Ta3Mo2 [Fmmm] by TPSS => density of states within about 0.2 eV of the Fermi energy 0.816 states/eV per atom
Fe2RhCo [Cmmm, #65], +1.5% biaxial strain in the (100) plane, other dimensions held by DFT (PBEsol) => density of states within about 0.2 eV of the Fermi energy 0.929 states/eV per atom, spin polarization ratio near the Fermi energy -66.89 %, max. atomic spin moment ms 2.936 μ_B, strain energy per atom 7.155 meV per atom, direction-averaged in-plane stress σip (positive for tension) 6.504 GPa
YPtGa [P-62m, #189] by DFT (LDA) => density of states within about 0.2 eV of the Fermi energy 0.657 states/eV per atom
CaCuSe2 [P4/mmm, #123] by revPBE => density of states within about 0.2 eV of the Fermi energy 0.314 states/eV per atom, mean Fermi speed 6.755 10⁵ m/s
MoReP2Cl2 [P-6m2, #187] by PBE+D3(BJ) => density of states within about 0.2 eV of the Fermi energy 0.858 states/eV per atom
Sn2SeTe3 [P3m1, #156] by rev-vdW-DF2 => density of states within about 0.2 eV of the Fermi energy 0.567 states/eV per atom
GeSi3C [Cm, #8], +3% biaxial strain in the (001) plane by DFT (PBE) => density of states within about 0.2 eV of the Fermi energy 0.041 states/eV per atom
Ti2PtSe2Te4 [P3m1] by DFT (LDA) => density of states within about 0.2 eV of the Fermi energy 0.510 states/eV per atom